First-principles data

Mo(NtBu)2(NMe2)2 adsorbed on bare Cu(111), molecular adsorption, coverage 0.67 nm⁻²
functional: vdW-DF2
remark: the same calculation in r2SCAN+rVV10 missed its lab check
adsorption energy (negative if bound): -0.79 eV